Computed values

RPBE run on a single Ir adatom at an A step (with a square microfacet) of Os(0001) finished: energy at the step's foot relative to the terrace = -1.298 eV